Simulation summary

At the r2SCAN+rVV10 level, Mg(OH)₂ (MDH) [Cmc2₁] shows a net magnetic moment of 0.00 μB per atom.

At the PBE0 level, Ba₃Mg₂C₆O₁₆ [C2] shows a net magnetic moment of 0.00 μB per atom.